| compound | space group | system | theory | work function [eV] |
|---|---|---|---|---|
| Mn2Pd3Sn | C2/m | (11-2) surface | DFT (r2SCAN) | 4.11 |
| (310) V₅Se₄ surface | I4/m, no. 87 | - | DFT-PBEsol | 4.00 |